Simulation summary

Q: What does WC give for a (001) slab of periclase (magnesium oxide) (thickness t = 10.5 Å)?
A: The computed band gap is 3.84 eV.
Experiment gives bulk MgO (rock-salt, Fm-3m) a band gap of 7.8 eV (approximate).

Task: estimate the GGA-PBEsol result for CuAu-ordered In0.5Ga0.5Sb (No. 115).
Answer: maximum zone-centre phonon frequency ω_max of the modelled cell 201.7 cm^-1 and enthalpy of mixing ΔH_mix from the F-43m end members InSb and GaSb 13.60 meV per atom